First-principles data

When the Σ7 (321)[-111] symmetric tilt grain boundary in diamond-cubic Ge is calculated with DFT-r2SCAN, the radius of the largest interstitial hole, to the nearest nucleus is 2.89 Å. When the Σ57 (558)[1-10] symmetric tilt grain boundary in bcc W is calculated with DFT-r2SCAN, the radius of the largest interstitial hole, to the nearest nucleus is 2.13 Å. When the Σ59 (7-13)[11-2] symmetric tilt grain boundary in rock-salt MgO is calculated with DFT-r2SCAN, the radius of the largest interstitial hole, to the nearest nucleus is 2.92 Å. We ran DFT-r2SCAN on the (10-12) twin boundary in WC-type TaN and found that its radius of the largest interstitial hole, to the nearest nucleus is 2.19 Å. When the [1-10] symmetric tilt boundary Σ17(223) in Ir (fcc) is calculated with DFT-r2SCAN, the radius of the largest interstitial hole, to the nearest nucleus is 2.10 Å. When the fcc Au Σ11(332)[1-10] STGB is calculated with DFT-r2SCAN, the radius of the largest interstitial hole, to the nearest nucleus is 2.29 Å. We ran DFT-r2SCAN on the (30-34) twin interface in WC with the WC-type structure (remark: a lower structure may exist) and found that its radius of the largest interstitial hole, to the nearest nucleus is 2.01 Å. When the Σ15 (5-12)[11-2] symmetric tilt grain boundary in bcc Fe is calculated with DFT-r2SCAN (remark: r2SCAN probably overstates its magnetism), the radius of the largest interstitial hole, to the nearest nucleus is 1.88 Å. We ran DFT-r2SCAN on the asymmetric 53° grain boundary (-3 -15 1)/(-1 -15 3) in C49 ZrSi2 (remark: a lower structure may exist) and found that its radius of the largest interstitial hole, to the nearest nucleus is 2.37 Å. When the asymmetric 48.9° grain boundary (1 -4 0)/(-10 -2 7) (Σ51) in CsCl-type OsAl is calculated with DFT-r2SCAN (remark: a lower structure may exist), the radius of the largest interstitial hole, to the nearest nucleus is 2.27 Å. We ran DFT-r2SCAN on Re (hcp) bicrystal with a (11-21) symmetric tilt boundary, rotation axis [1-100] and found that its radius of the largest interstitial hole, to the nearest nucleus is 1.94 Å. We ran DFT-r2SCAN on the Σ3 (771)/(113)[1-10] asymmetric tilt grain boundary in fcc Ag and found that its radius of the largest interstitial hole, to the nearest nucleus is 2.18 Å. We ran DFT-r2SCAN on the Σ21 (541)[-111] symmetric tilt grain boundary in fcc Cu and found that its radius of the largest interstitial hole, to the nearest nucleus is 1.99 Å. We ran DFT-r2SCAN on the (011) twin in MnP-type NiSi and found that its radius of the largest interstitial hole, to the nearest nucleus is 1.95 Å. We ran DFT-r2SCAN on the (02-21) twin boundary in corundum Al2O3 and found that its radius of the largest interstitial hole, to the nearest nucleus is 2.16 Å. We ran DFT-r2SCAN on the Σ17 (223)[1-10] symmetric tilt grain boundary in L12 Al3Sc and found that its radius of the largest interstitial hole, to the nearest nucleus is 2.30 Å.